Calculated properties

When HgSrS2 [R-3m] is calculated with r2SCAN+rVV10, the energy of the chalcopyrite polymorph relative to this structure is 74 meV per atom.
When InNi3IO8 [P-1] is calculated with r2SCAN+U, the elastic shear modulus is 40 GPa and the Young's modulus of elasticity is 103 GPa.